Calculated properties

When alpha-HgS is calculated with the Wannier-Mott model (on r2SCAN's masses and permittivity) (remark: by the Wannier-Mott model), the calculated excitonic binding energy entering the optical bandgap is 0.09 eV.
We ran the Wannier-Mott model (on r2SCAN's masses and permittivity) on Cd2Sn2AsP3 [C2] (remark: by the Wannier-Mott model) and found that its calculated excitonic binding energy entering the optical bandgap is 0.00 eV.
When ordered CdSe0.25S0.75 [P-43m, cubic] is calculated with the Wannier-Mott model (on r2SCAN's masses and permittivity) (remark: by the Wannier-Mott model), the calculated excitonic binding energy entering the optical bandgap is 0.04 eV.
When ordered In1.5Ga0.5O3 [Ia-3, cubic] is calculated with the Wannier-Mott model (on r2SCAN's masses and permittivity) (remark: by the Wannier-Mott model), the calculated excitonic binding energy entering the optical bandgap is 0.15 eV.
When chalcopyrite MgSnAs2 is calculated with the Wannier-Mott model (on r2SCAN's masses and permittivity) (remark: by the Wannier-Mott model), the calculated excitonic binding energy entering the optical bandgap is 0.01 eV.
We ran the Wannier-Mott model (on r2SCAN's masses and permittivity) on Ag2ZnSiTe4 [I-4, tetragonal] (remark: by the Wannier-Mott model) and found that its calculated excitonic binding energy entering the optical bandgap is 0.01 eV.
We ran the Wannier-Mott model (on r2SCAN's masses and permittivity) on orthorhombic perovskite CdSnO3 (remark: by the Wannier-Mott model) and found that its calculated excitonic binding energy entering the optical bandgap is 0.11 eV.
When anti-Ruddlesden–Popper Ca4Bi2O is calculated with the Wannier-Mott model (on r2SCAN's masses and permittivity) (remark: by the Wannier-Mott model), the calculated excitonic binding energy entering the optical bandgap is 0.03 eV.
When BaInAlTe4 [I222, orthorhombic] is calculated with the Wannier-Mott model (on r2SCAN's masses and permittivity) (remark: by the Wannier-Mott model), the calculated excitonic binding energy entering the optical bandgap is 0.08 eV.
We ran the Wannier-Mott model (on r2SCAN's masses and permittivity) on antifluorite Mg2Si (remark: by the Wannier-Mott model) and found that its calculated excitonic binding energy entering the optical bandgap is 0.01 eV.
We ran the Wannier-Mott model (on r2SCAN's masses and permittivity) on ZnBeSe2 [I-42d, tetragonal] (remark: by the Wannier-Mott model) and found that its calculated excitonic binding energy entering the optical bandgap is 0.05 eV.
When ordered W0.25Mo0.75Se2 [P-6m2, hexagonal] is calculated with the Wannier-Mott model (on r2SCAN's masses and permittivity) (remark: by the Wannier-Mott model), the calculated excitonic binding energy entering the optical bandgap is 0.04 eV.
When 3C-SiC [F-43m, cubic] is calculated with the Wannier-Mott model (on r2SCAN's masses and permittivity) (remark: by the Wannier-Mott model), the calculated excitonic binding energy entering the optical bandgap is 0.07 eV.
We ran the Wannier-Mott model (on r2SCAN's masses and permittivity) on Cd3BeTe4 [P-43m, cubic] (remark: by the Wannier-Mott model) and found that its calculated excitonic binding energy entering the optical bandgap is 0.02 eV.
We ran the Wannier-Mott model (on r2SCAN's masses and permittivity) on ordered Sn0.5Ge0.5O2 [Cmmm, orthorhombic] (remark: by the Wannier-Mott model) and found that its calculated excitonic binding energy entering the optical bandgap is 0.15 eV.
When tetragonal rutile SnO2 is calculated with the Wannier-Mott model (on r2SCAN's masses and permittivity) (remark: by the Wannier-Mott model), the calculated excitonic binding energy entering the optical bandgap is 0.16 eV.
When orthorhombic SiP2 [Pbam] is calculated with the Wannier-Mott model (on r2SCAN's masses and permittivity) (remark: by the Wannier-Mott model), the calculated excitonic binding energy entering the optical bandgap is 0.04 eV.
When Zn3SeS2 [Cc] is calculated with the Wannier-Mott model (on r2SCAN's masses and permittivity) (remark: by the Wannier-Mott model), the calculated excitonic binding energy entering the optical bandgap is 0.05 eV.
When ZnBe2Se3 [Cc] is calculated with the Wannier-Mott model (on r2SCAN's masses and permittivity) (remark: by the Wannier-Mott model), the calculated excitonic binding energy entering the optical bandgap is 0.12 eV.
We ran the Wannier-Mott model (on r2SCAN's masses and permittivity) on BaCaSi [Pnma] (remark: by the Wannier-Mott model) and found that its calculated excitonic binding energy entering the optical bandgap is 0.01 eV.
When Zn2AlO2N [Cmc21, orthorhombic] is calculated with the Wannier-Mott model (on r2SCAN's masses and permittivity) (remark: by the Wannier-Mott model), the calculated excitonic binding energy entering the optical bandgap is 0.18 eV.
When Y3AlSe6 [Cmc21] is calculated with the Wannier-Mott model (on r2SCAN's masses and permittivity) (remark: by the Wannier-Mott model), the calculated excitonic binding energy entering the optical bandgap is 0.11 eV.
We ran the Wannier-Mott model (on r2SCAN's masses and permittivity) on rhombohedral Al4C3 (remark: by the Wannier-Mott model) and found that its calculated excitonic binding energy entering the optical bandgap is 0.06 eV.
When AgCdInS3 [I-42d, tetragonal] is calculated with the Wannier-Mott model (on r2SCAN's masses and permittivity) (remark: by the Wannier-Mott model), the calculated excitonic binding energy entering the optical bandgap is 0.04 eV.
When Mg3TeSe2 [Cc, monoclinic] is calculated with the Wannier-Mott model (on r2SCAN's masses and permittivity) (remark: by the Wannier-Mott model), the calculated excitonic binding energy entering the optical bandgap is 0.10 eV.
When BiInO4 [P2/c, monoclinic] is calculated with the Wannier-Mott model (on r2SCAN's masses and permittivity) (remark: by the Wannier-Mott model), the calculated excitonic binding energy entering the optical bandgap is 0.03 eV.
When ordered Hg0.25Cd0.75S [P-43m, cubic] is calculated with the Wannier-Mott model (on r2SCAN's masses and permittivity) (remark: by the Wannier-Mott model), the calculated excitonic binding energy entering the optical bandgap is 0.03 eV.
We ran the Wannier-Mott model (on r2SCAN's masses and permittivity) on Cd2BeO3 [Cmc21, orthorhombic] (remark: by the Wannier-Mott model) and found that its calculated excitonic binding energy entering the optical bandgap is 0.12 eV.
When MgTiN2 [R-3m, rhombohedral] is calculated with the Wannier-Mott model (on r2SCAN's masses and permittivity) (remark: by the Wannier-Mott model), the calculated excitonic binding energy entering the optical bandgap is 0.04 eV.
When PrSF [P4/nmm, tetragonal] is calculated with the Wannier-Mott model (on r2SCAN's masses and permittivity) (remark: by the Wannier-Mott model; 4f levels left out), the calculated excitonic binding energy entering the optical bandgap is 0.11 eV.
We ran the Wannier-Mott model (on r2SCAN's masses and permittivity) on alacranite (As8S9) [P2/c, monoclinic] (remark: by the Wannier-Mott model) and found that its calculated excitonic binding energy entering the optical bandgap is 0.21 eV.
We ran the Wannier-Mott model (on r2SCAN's masses and permittivity) on Sc2SeS2 [Fddd] (remark: by the Wannier-Mott model) and found that its calculated excitonic binding energy entering the optical bandgap is 0.05 eV.